Relaxed structures from a DFT study of the reaction PH3(g) → PH2* + H* (dissociative adsorption; PH2 goes to the Al atom and H to the N atom) at two top atoms that face each other across a trough (bare Al and bare N) on clean AlN(10-10)

They can include metastable forms, forms that only their symmetry keeps from distorting, and reference structures, such as a clean host or a free molecule. Many lattices were held, and may come from another functional. Learned potentials proposed many of the starting structures, and made any amorphous part.

A slab (48 Al, 19 H, 48 N and 1 P atoms), relaxed in r2SCAN+rVV10 with the first 48 atoms held:
116
Lattice="12.4152 0 0 0 9.9456 0 0 0 22.5" pbc="T T F"
H 0 4.48 6
H 3.104 4.48 6
H 6.208 4.48 6
H 9.311 4.48 6
H 0 9.453 6
H 3.104 9.453 6
H 6.208 9.453 6
H 9.311 9.453 6
H 0 2.213 6.542
H 3.104 2.213 6.542
H 6.208 2.213 6.542
H 9.311 2.213 6.542
H 0 7.186 6.542
H 3.104 7.186 6.542
H 6.208 7.186 6.542
H 9.311 7.186 6.542
Al 0 0 7.501
Al 3.104 0 7.501
Al 6.208 0 7.501
Al 9.311 0 7.501
N 0 1.898 7.501
N 3.104 1.898 7.501
N 6.208 1.898 7.501
N 9.311 1.898 7.501
Al 0 4.973 7.501
Al 3.104 4.973 7.501
Al 6.208 4.973 7.501
Al 9.311 4.973 7.501
N 0 6.871 7.501
N 3.104 6.871 7.501
N 6.208 6.871 7.501
N 9.311 6.871 7.501
Al 1.552 2.486 8.397
Al 4.656 2.486 8.397
Al 7.76 2.486 8.397
Al 10.863 2.486 8.397
N 1.552 4.385 8.397
N 4.656 4.385 8.397
N 7.76 4.385 8.397
N 10.863 4.385 8.397
Al 1.552 7.459 8.397
Al 4.656 7.459 8.397
Al 7.76 7.459 8.397
Al 10.863 7.459 8.397
N 1.552 9.357 8.397
N 4.656 9.357 8.397
N 7.76 9.357 8.397
N 10.863 9.357 8.397
N 1.557 1.874 10.178
N 4.656 1.87 10.172
N 7.754 1.874 10.178
N 10.863 1.871 10.176
Al 1.554 4.933 10.196
Al 4.656 4.933 10.196
Al 7.758 4.933 10.196
Al 10.863 4.934 10.197
N 1.551 6.845 10.175
N 4.656 6.844 10.174
N 7.761 6.845 10.175
N 10.863 6.846 10.176
Al 1.554 9.912 10.195
Al 4.656 9.911 10.193
Al 7.758 9.911 10.195
Al 10.863 9.907 10.198
Al 0.002 2.478 11.039
Al 9.309 2.478 11.039
Al 3.103 7.446 11.038
Al 6.208 7.446 11.038
Al 0.001 7.451 11.04
Al 9.311 7.451 11.04
Al 3.117 2.48 11.057
Al 6.194 2.48 11.057
N 0 4.363 11.087
N 3.103 4.366 11.084
N 6.208 4.366 11.084
N 9.312 4.363 11.087
N 0.002 9.336 11.09
N 3.106 9.331 11.086
N 6.206 9.331 11.086
N 9.309 9.336 11.09
N 9.313 1.848 12.874
N 12.414 1.848 12.874
N 3.112 1.852 12.873
N 6.2 1.852 12.873
N 0.001 6.823 12.875
N 3.102 6.821 12.871
N 6.209 6.821 12.871
N 9.311 6.823 12.875
Al 3.102 9.903 12.941
Al 6.209 9.903 12.942
Al 0.003 4.922 12.957
Al 3.117 4.912 12.956
Al 6.195 4.912 12.956
Al 9.308 4.922 12.957
Al 0.002 9.895 12.961
Al 9.31 9.895 12.961
Al 1.558 2.592 13.496
Al 7.753 2.592 13.496
Al 10.863 2.595 13.512
Al 1.554 7.564 13.51
Al 4.655 7.556 13.508
Al 7.757 7.564 13.51
Al 10.863 7.563 13.514
Al 4.656 2.557 13.673
N 1.555 4.34 13.728
N 4.655 4.343 13.729
N 7.756 4.34 13.728
N 10.863 4.344 13.726
N 1.558 9.315 13.738
N 4.655 9.312 13.74
N 7.753 9.315 13.738
N 10.863 9.312 13.731
P 4.641 1.376 15.873
H 3.528 0.565 16.149
H 5.705 0.508 16.167
H 4.65 2.179 17.041

A slab (48 Al, 19 H, 48 N and 1 P atoms), relaxed in r2SCAN+rVV10 with the first 48 atoms held:
116
Lattice="12.4152 0 0 0 9.9456 0 0 0 22.5" pbc="T T F"
H 0 4.48 6
H 3.104 4.48 6
H 6.208 4.48 6
H 9.311 4.48 6
H 0 9.453 6
H 3.104 9.453 6
H 6.208 9.453 6
H 9.311 9.453 6
H 0 2.213 6.542
H 3.104 2.213 6.542
H 6.208 2.213 6.542
H 9.311 2.213 6.542
H 0 7.186 6.542
H 3.104 7.186 6.542
H 6.208 7.186 6.542
H 9.311 7.186 6.542
Al 0 0 7.501
Al 3.104 0 7.501
Al 6.208 0 7.501
Al 9.311 0 7.501
N 0 1.898 7.501
N 3.104 1.898 7.501
N 6.208 1.898 7.501
N 9.311 1.898 7.501
Al 0 4.973 7.501
Al 3.104 4.973 7.501
Al 6.208 4.973 7.501
Al 9.311 4.973 7.501
N 0 6.871 7.501
N 3.104 6.871 7.501
N 6.208 6.871 7.501
N 9.311 6.871 7.501
Al 1.552 2.486 8.397
Al 4.656 2.486 8.397
Al 7.76 2.486 8.397
Al 10.863 2.486 8.397
N 1.552 4.385 8.397
N 4.656 4.385 8.397
N 7.76 4.385 8.397
N 10.863 4.385 8.397
Al 1.552 7.459 8.397
Al 4.656 7.459 8.397
Al 7.76 7.459 8.397
Al 10.863 7.459 8.397
N 1.552 9.357 8.397
N 4.656 9.357 8.397
N 7.76 9.357 8.397
N 10.863 9.357 8.397
N 1.564 1.874 10.185
N 4.656 1.872 10.173
N 7.748 1.874 10.185
N 10.863 1.873 10.181
Al 1.55 4.93 10.191
Al 4.656 4.929 10.193
Al 7.762 4.93 10.191
Al 10.863 4.932 10.195
N 1.547 6.846 10.171
N 4.656 6.846 10.173
N 7.765 6.846 10.171
N 10.863 6.845 10.175
Al 1.554 9.916 10.197
Al 4.656 9.922 10.187
Al 7.758 9.916 10.197
Al 10.863 9.91 10.199
Al 0.007 2.476 11.05
Al 9.304 2.476 11.05
Al 3.098 7.448 11.024
Al 6.214 7.448 11.024
Al 9.314 7.452 11.04
Al 12.413 7.452 11.04
Al 3.127 2.48 11.083
Al 6.184 2.48 11.083
N 3.1 4.363 11.067
N 6.212 4.363 11.067
N 9.313 4.362 11.083
N 12.414 4.362 11.083
N 0.005 9.337 11.093
N 3.119 9.335 11.1
N 6.193 9.335 11.1
N 9.307 9.337 11.093
N 3.073 6.821 12.836
N 6.238 6.821 12.836
N 0.006 1.847 12.888
N 9.306 1.848 12.889
N 3.138 1.864 12.904
N 6.174 1.864 12.903
Al 3.097 4.907 12.921
Al 6.215 4.907 12.92
N 9.317 6.82 12.87
N 12.41 6.819 12.87
Al 3.068 9.927 12.927
Al 6.244 9.927 12.926
Al 0 4.916 12.951
Al 9.312 4.916 12.951
Al -0.001 9.897 12.968
Al 9.312 9.897 12.968
Al 1.571 2.587 13.53
Al 7.74 2.587 13.531
Al 10.863 2.59 13.523
Al 4.656 7.371 13.507
Al 1.541 7.558 13.507
Al 7.771 7.559 13.507
Al 10.863 7.558 13.518
N 1.552 4.342 13.712
N 7.76 4.342 13.712
N 10.863 4.341 13.723
N 4.656 4.439 13.689
N 4.656 9.204 13.747
N 1.561 9.307 13.735
N 7.75 9.308 13.736
N 10.863 9.307 13.732
Al 4.657 2.619 13.863
H 4.655 9.551 14.716
P 4.667 1.705 16.07
H 5.732 2.543 16.502
H 3.658 2.59 16.539

A slab (48 Al, 19 H, 48 N and 1 P atoms), relaxed in r2SCAN+rVV10 with the first 48 atoms held:
116
Lattice="12.4152 0 0 0 9.9456 0 0 0 22.5" pbc="T T F"
H 0 4.48 6
H 3.104 4.48 6
H 6.208 4.48 6
H 9.311 4.48 6
H 0 9.453 6
H 3.104 9.453 6
H 6.208 9.453 6
H 9.311 9.453 6
H 0 2.213 6.542
H 3.104 2.213 6.542
H 6.208 2.213 6.542
H 9.311 2.213 6.542
H 0 7.186 6.542
H 3.104 7.186 6.542
H 6.208 7.186 6.542
H 9.311 7.186 6.542
Al 0 0 7.501
Al 3.104 0 7.501
Al 6.208 0 7.501
Al 9.311 0 7.501
N 0 1.898 7.501
N 3.104 1.898 7.501
N 6.208 1.898 7.501
N 9.311 1.898 7.501
Al 0 4.973 7.501
Al 3.104 4.973 7.501
Al 6.208 4.973 7.501
Al 9.311 4.973 7.501
N 0 6.871 7.501
N 3.104 6.871 7.501
N 6.208 6.871 7.501
N 9.311 6.871 7.501
Al 1.552 2.486 8.397
Al 4.656 2.486 8.397
Al 7.76 2.486 8.397
Al 10.863 2.486 8.397
N 1.552 4.385 8.397
N 4.656 4.385 8.397
N 7.76 4.385 8.397
N 10.863 4.385 8.397
Al 1.552 7.459 8.397
Al 4.656 7.459 8.397
Al 7.76 7.459 8.397
Al 10.863 7.459 8.397
N 1.552 9.357 8.397
N 4.656 9.357 8.397
N 7.76 9.357 8.397
N 10.863 9.357 8.397
N 1.557 1.874 10.178
N 4.656 1.87 10.172
N 7.754 1.874 10.179
N 10.863 1.871 10.176
Al 1.553 4.933 10.196
Al 4.656 4.933 10.196
Al 7.758 4.932 10.196
Al 10.863 4.934 10.196
N 1.55 6.844 10.175
N 4.656 6.844 10.174
N 7.761 6.844 10.175
N 10.864 6.846 10.177
Al 1.554 9.912 10.195
Al 4.656 9.911 10.193
Al 7.758 9.912 10.196
Al 10.863 9.908 10.198
Al 0.002 2.477 11.039
Al 9.309 2.477 11.04
Al 3.104 7.446 11.038
Al 6.208 7.446 11.038
Al 0.001 7.451 11.04
Al 9.311 7.451 11.04
Al 3.117 2.481 11.057
Al 6.194 2.48 11.058
N 0 4.363 11.087
N 3.103 4.366 11.084
N 6.208 4.365 11.084
N 9.312 4.362 11.087
N 0.002 9.336 11.091
N 3.106 9.331 11.085
N 6.206 9.331 11.087
N 9.309 9.336 11.091
N 9.313 1.848 12.875
N 12.414 1.848 12.874
N 3.112 1.852 12.872
N 6.2 1.852 12.874
N 0.001 6.823 12.875
N 3.102 6.821 12.87
N 6.208 6.821 12.87
N 9.311 6.822 12.874
Al 3.102 9.903 12.94
Al 6.21 9.903 12.943
Al 0.003 4.922 12.957
Al 3.117 4.912 12.956
Al 6.195 4.912 12.956
Al 9.309 4.922 12.957
Al 0.002 9.896 12.961
Al 9.31 9.895 12.961
Al 1.558 2.592 13.495
Al 7.753 2.593 13.497
Al 10.863 2.595 13.512
Al 1.554 7.564 13.51
Al 4.655 7.555 13.507
Al 7.757 7.563 13.509
Al 10.864 7.563 13.514
Al 4.656 2.556 13.676
N 1.555 4.34 13.727
N 4.656 4.342 13.729
N 7.757 4.341 13.727
N 10.863 4.344 13.727
N 1.559 9.315 13.738
N 4.655 9.312 13.739
N 7.753 9.313 13.738
N 10.864 9.312 13.731
P 4.614 1.36 15.869
H 3.496 0.543 16.111
H 5.672 0.493 16.187
H 4.589 2.157 17.041
